First-principles data

Crystal	Symmetry	Case	Theory	Remark	Result
Pt2Se3	C2/m	neutral native Se interstitial, 30-atom cell	r2SCAN+rVV10	-	electronic DOS in a window of about ±0.4 eV centered on the Fermi energy 0.262 states/eV per atom
Ga3ZnMo2Ta4	Amm2	-	BLYP	-	electronic DOS in a window of about ±0.4 eV centered on the Fermi energy 0.349 states/eV per atom
AuCoIr2La6	R3	substitutional Ag impurity at the Ir site (next to 1 Au and 6 La), 1 in 6	HSE	-	electronic DOS in a window of about ±0.4 eV centered on the Fermi energy 0.716 states/eV per atom
VTiO4	P212121	-	BEEF-vdW	-	electronic DOS in a window of about ±0.4 eV centered on the Fermi energy 0.270 states/eV per atom; spin polarisation of the electronic states near the Fermi level 95.87 %; largest local magnetic moment (spin contribution) 0.988 μB
InTi2N MAX phase	-	substitutional Cd impurity at the In site, 1 in 8	r2SCAN-L	-	electronic DOS in a window of about ±0.4 eV centered on the Fermi energy 0.537 states/eV per atom
Ti5ScN6	C2/m	neutral N vacancy (site 2 of 2), 36-atom cell	GGA-PBEsol	-	electronic DOS in a window of about ±0.4 eV centered on the Fermi energy 0.378 states/eV per atom
W3SnSe8	P-3m1	-	rVV10	-	electronic DOS in a window of about ±0.4 eV centered on the Fermi energy 0.633 states/eV per atom
Al6Cu2Mo	P-3m1	-	SCAN	-	electronic DOS in a window of about ±0.4 eV centered on the Fermi energy 0.382 states/eV per atom
Ti2Ni	Fd-3m	Ag substituting for Ni, 1 in 8	HISS	-	electronic DOS in a window of about ±0.4 eV centered on the Fermi energy 0.515 states/eV per atom
ordered RuCl2.5I0.5	Amm2	neutral Ru vacancy, 32-atom cell	LDA	-	electronic DOS in a window of about ±0.4 eV centered on the Fermi energy 0.855 states/eV per atom
Ni3Co5Fe2	P3m1	substitutional Mn impurity at the Fe site (next to 3 Co, 6 Fe and 3 Ni), 16.7% Mn	r²SCAN	-	electronic DOS in a window of about ±0.4 eV centered on the Fermi energy 0.936 states/eV per atom; spin polarisation of the electronic states near the Fermi level -68.69 %; total spin magnetic moment of the cell 48.56 μB; largest local magnetic moment (spin contribution) 3.135 μB
Nb5Te4	I4/m	substitutional I impurity at the Te site, 1 in 12	r2SCAN-L	doubtful: the average over energy may be far from the value at the Fermi level itself, and can even change the other way	electronic DOS in a window of about ±0.4 eV centered on the Fermi energy 0.471 states/eV per atom
ZrPd6Au2	C2/m	neutral Pd vacancy (next to 4 Au, 5 Pd and 3 Zr), 36-atom cell	GGA-PBEsol	-	electronic DOS in a window of about ±0.4 eV centered on the Fermi energy 0.579 states/eV per atom
AlIn3N2As2	Cm	substitutional Sn impurity at the In site (next to 1 N), 1 in 12	r²SCAN	-	electronic DOS in a window of about ±0.4 eV centered on the Fermi energy 0.102 states/eV per atom
GaV2C MAX phase	-	substitutional Mn impurity at the vanadium site, 1 in 16	MVS	-	electronic DOS in a window of about ±0.4 eV centered on the Fermi energy 0.524 states/eV per atom; spin polarisation of the electronic states near the Fermi level -1.19 %; total spin magnetic moment of the cell 2.201 μB; largest local magnetic moment (spin contribution) 3.131 μB
IrFe2Ti	F-43m	neutral Ir-on-Fe antisite (next to 4 Fe and 4 Ir), 32-atom cell	EV93	-	electronic DOS in a window of about ±0.4 eV centered on the Fermi energy 0.555 states/eV per atom; spin polarisation of the electronic states near the Fermi level -20.99 %; total spin magnetic moment of the cell 37.39 μB; largest local magnetic moment (spin contribution) 2.909 μB
Al3Ga2N3P2	R3m	-	r2SCAN+D3(BJ)-ATM	-	electronic DOS in a window of about ±0.4 eV centered on the Fermi energy 0.059 states/eV per atom
IrMo3	Pm-3n	substitutional Ga impurity at the Mo site, 1 in 24	GGA-PBEsol	-	electronic DOS in a window of about ±0.4 eV centered on the Fermi energy 1.009 states/eV per atom
SrCuO2	Cmcm	Ge substituting for Cu, 1 in 8	r²SCAN	-	electronic DOS in a window of about ±0.4 eV centered on the Fermi energy 0.191 states/eV per atom
Zr2VPdN	P4/mmm	C substituting for N, 1 in 6	r2SCAN+D3(BJ)-ATM	doubtful: the cells may be in different spin or electronic states, so their differences needn't come from the stated change	electronic DOS in a window of about ±0.4 eV centered on the Fermi energy 0.607 states/eV per atom; total spin magnetic moment of the cell 8.269 μB
Mg5Y	R32	neutral Mg vacancy (next to 10 Mg and 2 Y), 24-atom cell	optB88-vdW	-	electronic DOS in a window of about ±0.4 eV centered on the Fermi energy 0.652 states/eV per atom
Pb3Zr5O	P63/mcm	neutral Zr vacancy (17-fold site), 36-atom cell	r²SCAN	-	electronic DOS in a window of about ±0.4 eV centered on the Fermi energy 0.506 states/eV per atom
Rh2Ir7La3	R-3m	-	r²SCAN	-	electronic DOS in a window of about ±0.4 eV centered on the Fermi energy 0.828 states/eV per atom
ZnAg3Sc2Mg2	P-4m2	-	GGA-PBEsol	-	electronic DOS in a window of about ±0.4 eV centered on the Fermi energy 0.576 states/eV per atom
Au3Ag2In	P-6m2	neutral In-on-Ag antisite, 24-atom cell	GGA-PBEsol	-	electronic DOS in a window of about ±0.4 eV centered on the Fermi energy 0.285 states/eV per atom
ruthenium oxide	Pa-3	substitutional Pt impurity at the Ru site, 1 in 8	HISS	-	electronic DOS in a window of about ±0.4 eV centered on the Fermi energy 0.180 states/eV per atom
MnPd6Bi	P4/mmm	neutral Bi vacancy, 32-atom cell	r²SCAN	-	electronic DOS in a window of about ±0.4 eV centered on the Fermi energy 0.707 states/eV per atom; spin polarisation of the electronic states near the Fermi level -8.54 %; total spin magnetic moment of the cell 20.66 μB; largest local magnetic moment (spin contribution) 4.337 μB
LaAu7Zn5	C2	Cu substituting for Au (next to 9 Au, 1 La and 4 Zn), 1 in 14	r²SCAN	-	electronic DOS in a window of about ±0.4 eV centered on the Fermi energy 0.340 states/eV per atom
Ti2Pt3Ni3	Pmmm	neutral Pt-on-Ti antisite, 32-atom cell	r²SCAN	-	electronic DOS in a window of about ±0.4 eV centered on the Fermi energy 0.623 states/eV per atom
GaCuZr4	I422	neutral Zr-on-Ga antisite, 24-atom cell	HSE	-	electronic DOS in a window of about ±0.4 eV centered on the Fermi energy 0.750 states/eV per atom
Y8C3Se4O	R-3m	-	HSE	-	electronic DOS in a window of about ±0.4 eV centered on the Fermi energy 0.225 states/eV per atom
MoTiW2Te8	P-6m2	neutral native Te interstitial, 36-atom cell	rev-vdW-DF2	doubtful: the cells may differ in a second way, such as a distortion that only some of them made, so their differences needn't come from the stated change	electronic DOS in a window of about ±0.4 eV centered on the Fermi energy 0.257 states/eV per atom